Computed values

[r²SCAN] zinc-blende gallium antimonide [F-43m], pair made of a H interstitial and a H interstitial (H_i–H_i), charge 0, C1 but nearly Cs symmetry, local vibrational mode: the 4th highest of 4, mainly a rattling of the whole H2 molecule: change in harmonic vibrational wavenumber upon substituting deuterium for both hydrogen atoms in the defect = -167.3 cm^-1, harmonic frequency ratio r = ω(H,H)/ω(D,D) for the doubly deuterated defect = 1.405
[r²SCAN] ZnO:Nb (P6₃mc) with [Nb] = 5.9×10²⁰ cm⁻³ (1.39% of Zn sites), neutral-dopant supercell, cell held at the pristine r2SCAN lattice, mirror-only site symmetry, spin-orbit coupling omitted (remark: the same calculation in HSE06 missed its lab check; another form is close in energy, and other methods may prefer it): ΔEBM (pristine host, rigid-band model, equal electron density) = 1.353 eV, Drude effective mass of the dopant-free host with as many conduction electrons, modelled with rigid bands = 0.470 m_e, bare plasma frequency ωp of the pristine host under rigid-band n-type doping to the same carrier density = 1.86 eV
[rev-vdW-DF2//r2SCAN+rVV10] SiMe3(NMe2) adsorbed on GaAs(100)-(2×2), ending in As dimers with one H each, coverage 0.78 per nm², reacted: SiC5H16N (with H from the surface, unbound) (remark: not checked against measurements; other products may be lower): adsorption energy with surface reaction, referenced to the gas-phase molecule (exothermic negative) = -0.71 eV
[optB88-vdW//rev-vdW-DF2] O2 adsorbed on CO-precovered Ir(111) with 7.8 CO per nm², surface cell area 1.03 nm² (remark: the same calculation in rev-vdW-DF2 missed its lab check on clean surfaces): E_ads (negative if bound) = -1.34 eV, adsorption energy difference from the bare surface (positive if weaker) = 0.27 eV